MACE-MPA-0 (machine-learned potential) predicts that a neutral B-site vacancy in dolomite-type BaB2TiO6 (No. 148) (relative to the pure elements, supercell of 30 atoms) has a defect formation enthalpy ΔH_f of 9.2 eV.

SevenNet-l3i5+D3(BJ) (machine-learned potential) predicts that the neutral Hf self-interstitial in tetragonal hafnium dioxide (+3% biaxial (001) strain, 24-atom supercell, O-rich conditions) has a defect formation enthalpy ΔH_f of 15.0 eV.

PBEsol+D3(BJ)-ATM gives a neutral N-site vacancy in B1 zirconium mononitride (N-rich limit, 32-atom supercell) (remark: doubtful) a defect formation enthalpy ΔH_f of 3.7 eV.

PET-OMAD-S (machine-learned potential) predicts that neutral Cu on the Ge site in Cu2ZnGeTe4 (No. 121) ((001) biaxial strain ε = -0.5% (indexed on the ordered crystal's axes), 32 atoms per cell, elemental reference states) has a defect formation enthalpy ΔH_f of 0.6 eV.

WC gives a neutral N interstitial in YScGaN3 (P3m1) (24-atom cell, from the pure elements) (remark: doubtful: it includes the strain energy of another functional's geometry) a defect formation enthalpy ΔH_f of 2.7 eV.

PBE+D3(BJ) predicts that a neutral Rb-site vacancy in RbAuSe (No. 63) (in-plane strain: +1.6% biaxial, plane: (100), cell size: 24 atoms, μ_i = μ_i(pure element)) (remark: doubtful: it includes the strain energy of another functional's geometry) has a defect formation enthalpy ΔH_f of 3.6 eV.

SevenNet-l3i5 (machine-learned potential) gives a neutral Ge-site vacancy (site 4 of 5) in ordered Sn0.2Si0.3Ge0.5 (No. 8) (relative to the pure elements, supercell of 30 atoms) a defect formation enthalpy ΔH_f of 1.6 eV.

SevenNet-l3i5 (machine-learned potential) predicts that neutral Sn on the Zn site (site 2 of 2) in Zn2SnGeO6 (No. 146) (relative to the pure elements, supercell of 40 atoms) has a defect formation enthalpy ΔH_f of 1.8 eV.

MACE-MPA-0 (machine-learned potential) gives neutral Se on the Mg site (site 2 of 4) in ordered MgSe0.75Te0.25 (No. 8) (relative to the pure elements, supercell of 32 atoms) a defect formation enthalpy ΔH_f of 3.4 eV.

rSCAN predicts that the neutral C interstitial in WC-type niobium mononitride (Nb-rich limit, 36-atom supercell) (remark: doubtful: it includes the strain energy of another functional's geometry) has a defect formation enthalpy ΔH_f of 5.8 eV.

r²SCAN predicts that a neutral Mo-site vacancy in A15 Mo3Os (No. 223) (Mo-rich limit, 32-atom supercell) has a defect formation enthalpy ΔH_f of 2.5 eV.

GGA-PBEsol predicts that a neutral Zn-on-Mg antisite (site 1 of 2) in MgZn2O3 (P3m1) (36-atom cell, from the pure elements) has a defect formation enthalpy ΔH_f of 2.4 eV.